HfSiO$_4$ (I4$_1$/amd), F atom occupying an O lattice site adjacent to a vacancy on the Si sublattice by PBE0 (remark: F_O–v_Si can rearrange into a lower defect) → metastable transition level above valence band (-2/-3) 3.17 eV
Ge$_{0.929}$Hf$_{0.071}$O$_2$ (P4$_2$/mnm), chemically disordered alloy by r2SCAN → mixing energy 24.5 meV/atom, interaction parameter 1.107 eV per shared site, density 6.51 g/cm³, volume above Vegard's law 0.3 %